Q: What does GGA-PBEsol give for C on O's site in a stack of monoclinic HfO$_2$(010) between TiN(001) electrodes with 3.7 more O per nm² (interface 1, 2.2 Å from the electrode's outermost plane, site bonded to 2 Hf and 1 Ti, 9.4×10¹³ /cm²) (remark: one site in one model; not checked against measurements)?
A: The defect formation energy (DFE) at the electrode's E$_F$, w.r.t. C(graphite) and molecular O$_2$ is 6.87 eV.

Q: What does LAK give for N substituting for O in an orthorhombic Hf$_{0.5}$Zr$_{0.5}$O$_2$ stack between TiN(111) electrodes with 5.6 nm⁻² excess O (in Hf$_{0.5}$Zr$_{0.5}$O$_2$ (orthorhombic), d = 4.0 Å from the outer electrode plane at interface 1, bonded neighbors 2 Hf + 1 Zr, 6.3x10^13 cm^-2) (remark: one site in one model; not checked against measurements)?
A: The E$_f$ at the electrode's E$_F$ (N$_2$ and O$_2$ molecule references) is 2.56 eV.

Task: estimate the HSE result for a Ti vacancy in a stack of amorphous HfO2 and amorphous SiO2 between TiN(001) electrodes with 1.7 more O per nm² (in the electrode's outer plane at interface 1 (with the amorphous HfO2), at a site bonded to 5 N + 1 O, 8.6×10¹³ per cm²) (remark: one site in one model; a hybrid's energy for a metal is a doubtful reference; not checked against measurements).
Answer: formation energy at the electrode's Fermi level (against hcp Ti) 3.63 eV

Q: What does HSE give for oxygen vacancy in TiN(001)/a-SiO$_2$/TiN(001) stack with 1.7 extra O atoms per nm² (2-fold Si-coordinated site in a-SiO$_2$, 5.8 Å from the electrode's outermost plane at interface 1, 8.6×10¹³ cm⁻²) (remark: one site in one model; not checked against measurements)?
A: The formation energy with E$_F$ at the electrode Fermi level, relative to O$_2$ molecules is 5.55 eV, the ΔE$_{scav}$ for this O taking an inner N site of the electrode, with the N displaced towards or into the interface, negative if favorable is 3.98 eV, the O scavenging energy with this site's O substituting at an already empty N site in the electrode (negative = energy gain) is 1.40 eV and the energy to move O from this site to the nearer interface (negative if favorable) is 1.66 eV.

Q: What does GGA-PBEsol give for N on O's site in a stack of orthorhombic Hf0.5Zr0.5O2 between W(001) electrodes (1.8 Å from the electrode's outer plane at interface 2, at a site bonded to 1 W + 2 Zr, 7.5×10¹³ per cm²) (remark: one site in one model; not checked against measurements)?
A: The E$_f$ at the electrode's E$_F$ (N$_2$ and O$_2$ molecule references) is 2.84 eV.

Q: What does r²SCAN give for aluminum on nitrogen's site in a stack of monoclinic ZrO$_2$(010) sandwiched between TiN(001) electrodes with 5.5 more oxygen atoms per nm² (z = 2.0 Å from the electrode's outer plane, interface 1, 5 Ti coordination, 9.2×10¹³ cm⁻²) (remark: one site in one model; the defect moves or rebonds away from this site; includes another atom's leaving its site; not checked against measurements)?
A: The formation energy at the electrode's Fermi level (against fcc Al and N2 molecules) is -2.52 eV.

Q: What does LAK give for an O vacancy in a TiN(001)/amorphous Ta$_2$O$_5$/TiN(001) stack (2-fold Ta-coordinated site in a-Ta$_2$O$_5$, 3.9 Å from the electrode's outermost plane at interface 1, 8.6×10¹³ cm⁻²) (remark: one site in one model; not checked against measurements)?
A: The formation energy with E$_F$ at the electrode Fermi level, relative to O$_2$ molecules is 5.39 eV, the ΔE$_{scav}$ for this O taking an inner N site of the electrode, with the N displaced towards or into the interface, negative if favorable is 5.94 eV, the O scavenging energy with this site's O substituting at an already empty N site in the electrode (negative = energy gain) is 0.77 eV and the energy to move O from this site to the nearer interface (negative if favorable) is 1.96 eV.

Q: What does HSE give for Al substituting for Si in a stack of amorphous SiO$_2$ sandwiched between Ru(0001) electrodes, with 1.1 nm⁻² of excess O (z = 2.6 Å from the electrode's outer plane, interface 1, 4 O coordination, 10.5×10¹³ cm⁻²) (remark: one site in one model; run without spin; a hybrid's energy for a metal is a doubtful reference; not checked against measurements)?
A: The formation energy at the electrode's Fermi level (against fcc Al and Si) is -0.43 eV.

Q: What does GGA-PBEsol give for Si-substituted Al site in an a-Al$_2$O$_3$ stack with TiN(001) electrodes on both sides and 5.2 more O per square nanometre (interface 1, 2.2 Å from the electrode's outermost plane, site bonded to 1 N and 5 O, 8.6×10¹³ /cm²) (remark: one site in one model; not checked against measurements)?
A: The formation energy at the electrode's Fermi level (against Si and fcc Al) is 1.05 eV.

Q: What does r²SCAN give for interstitial N in a stack of monoclinic HfO2(010) between W(110) electrodes with 5.6 more O per nm² (distance to the outermost electrode plane 1.7 Å, interface 1, sheet density 9.4×10¹³ cm⁻²) (remark: one site in one model; the defect moves or rebonds away from this site; not checked against measurements)?
A: The formation energy with E$_F$ at the electrode Fermi level, relative to N$_2$ molecules is -1.36 eV.

Q: What does r²SCAN give for interstitial O in a stack of amorphous HfO2 between TaN(001) electrodes (2.1 Å from the electrode's outer plane at interface 1, 8.0×10¹³ per cm²) (remark: one site in one model; not checked against measurements)?
A: The formation energy with E$_F$ at the electrode Fermi level, relative to O$_2$ molecules is -5.30 eV.

Q: What does LAK give for Si substituting for Al in a stack of amorphous Al$_2$O$_3$ sandwiched between W(110) electrodes, with 6.2 nm⁻² of excess O (4-fold O-coordinated site in a-Al$_2$O$_3$, 3.1 Å from the electrode's outermost plane at interface 1, 8.8×10¹³ cm⁻²) (remark: one site in one model; not checked against measurements)?
A: The formation energy at the electrode's Fermi level (against Si and fcc Al) is 1.42 eV.

Q: What does r²SCAN give for N-for-O substitution in a monoclinic HfO$_2$(010) stack with Pt(111) electrodes on both sides (monoclinic HfO$_2$ region, 9.7 Å away from the last atomic plane of the electrode at interface 1, bonded to 3×Hf, 9.4×10¹³ cm⁻²) (remark: one site in one model; not checked against measurements)?
A: The E$_f$ at the electrode's E$_F$ (N$_2$ and O$_2$ molecule references) is 4.58 eV.

Q: What does r²SCAN give for F on O's site in a stack of amorphous HfO2 between Ti3AlC(001) electrodes (8.6 Å from the electrode's outer plane at interface 1, in the amorphous HfO2, at a site bonded to 3 Hf, 7.2×10¹³ per cm²) (remark: one site in one model; includes a wider rearrangement of the stack; not checked against measurements)?
A: The E$_f$ at the electrode's E$_F$ (F$_2$ and O$_2$ molecule references) is 0.39 eV.

Q: What does r²SCAN give for interstitial O atom in a symmetric Pt(111)/amorphous Al$_2$O$_3$/Pt(111) structure (distance to the outermost electrode plane 1.5 Å, interface 2, sheet density 9.9×10¹³ cm⁻²) (remark: one site in one model; includes a wider rearrangement of the stack; not checked against measurements)?
A: The formation energy with E$_F$ at the electrode Fermi level, relative to O$_2$ molecules is -1.33 eV.

Task: estimate the r²SCAN result for F on O's site in a stack of amorphous Al$_2$O$_3$ between TaN(001) electrodes with 4.8 more O per nm² (3-fold Al-coordinated site in a-Al$_2$O$_3$, 8.9 Å from the electrode's outermost plane at interface 1, 8.0×10¹³ cm⁻²) (remark: one site in one model; includes a wider rearrangement of the stack; a lone defect's would differ; not checked against measurements).
Answer: E$_f$ at the electrode's E$_F$ (F$_2$ and O$_2$ molecule references) 0.95 eV

Q: What does LAK give for an O vacancy in a stack of amorphous Al$_2$O$_3$ sandwiched between Mo(110) electrodes, with an excess of 6.2 O per nm² (interface 2, 1.2 Å from the electrode's outermost plane, site bonded to 1 Al and 3 Mo, 8.9×10¹³ /cm²) (remark: one site in one model; not checked against measurements)?
A: The formation energy with E$_F$ at the electrode Fermi level, relative to O$_2$ molecules is 4.17 eV, the energy to transfer this site's O into an inner interstitial site of the electrode (negative if energetically favourable) is 3.15 eV and the energy to move O from this site to the nearer interface (negative if favorable) is 0.11 eV.

Task: estimate the r²SCAN result for interstitial B in a metal/insulator/metal stack of amorphous SiO$_2$ between Mo(110) electrodes, with 1.8 more O per nm² (distance to the outermost electrode plane 1.7 Å, interface 1, sheet density 8.9×10¹³ cm⁻²) (remark: one site in one model; includes a wider rearrangement of the stack; not checked against measurements).
Answer: formation energy at the electrode's Fermi level (against α-rhombohedral B) -0.53 eV

Q: What does GGA-PBEsol give for a Ru vacancy in a stack of amorphous HfO2 between Ru(0001) electrodes (4.2 Å inside the electrode from interface 1, at a site bonded to 12 Ru, 10.5×10¹³ per cm²) (remark: one site in one model; not checked against measurements)?
A: The formation energy at the electrode's Fermi level (against hcp Ru) is 3.03 eV.